formula, symmetry, functional, result, experiment
Sr2AlSbO5, P21, r2SCAN, crystal density 4.90 g cm⁻³; energy above the lowest-energy combination of other phases 63 meV per atom; cohesive energy 5.38 eV per atom, -
V4C3N, R-3m, r2SCAN, crystal density 5.98 g cm⁻³; energy above the lowest-energy combination of other phases 122 meV per atom; cohesive energy 6.46 eV per atom; Fermi-level density of states 0.50 per eV per atom, -
Li3Pd2Ga4, P-3m1, r2SCAN, crystal density 6.68 g cm⁻³; energy above the lowest-energy combination of other phases -1 meV per atom; cohesive energy 3.24 eV per atom; Fermi-level density of states 0.23 per eV per atom, -
chair graphane (CH), -, r2SCAN, crystal density 1.59 g cm⁻³; energy above the lowest-energy combination of other phases 49 meV per atom; cohesive energy 5.09 eV per atom, -
CuF (copper fluoride), I4/mmm, r2SCAN, crystal density 5.02 g cm⁻³; cohesive energy 3.47 eV per atom, -
Zn2O(CN2), P-4m2, r2SCAN+rVV10, crystal density 4.20 g cm⁻³; energy above the lowest-energy combination of other phases 16 meV per atom; cohesive energy 4.57 eV per atom, -
Ni2MnTiO6 (nickel manganese titanium oxide), R3, r2SCAN+U, crystal density 5.40 g cm⁻³; energy above the lowest-energy combination of other phases 47 meV per atom, -
γ-Mg2SiO4, -, r2SCAN, crystal density 3.57 g cm⁻³; energy above the lowest-energy combination of other phases 55 meV per atom; cohesive energy 5.80 eV per atom, density = 3.563 g/cm³ (ringwoodite)
intermetallic ThTcCo3, P-6m2, r2SCAN, crystal density 10.08 g cm⁻³; energy above the lowest-energy combination of other phases 310 meV per atom; cohesive energy 5.05 eV per atom; Fermi-level density of states 1.31 per eV per atom, -
Be4SiN4, P-43m, r2SCAN, crystal density 3.06 g cm⁻³; cohesive energy 5.51 eV per atom, -
FeHfZrS5 (iron hafnium zirconium sulfide), C2/m, r2SCAN+rVV10, crystal density 4.93 g cm⁻³; energy above the lowest-energy combination of other phases 28 meV per atom; cohesive energy 5.58 eV per atom, -
GeMoSe5, P-1, r2SCAN+rVV10, crystal density 5.06 g cm⁻³; energy above the lowest-energy combination of other phases 24 meV per atom; cohesive energy 3.80 eV per atom, -